Computed values

* CaLaAlO4 (No. 107): DFT-HSE06 theoretical energy band gap 4.48 eV
* CsTh2AsP2 (No. 164), (0001) slab: r²SCAN+rVV10 IP 1.66 eV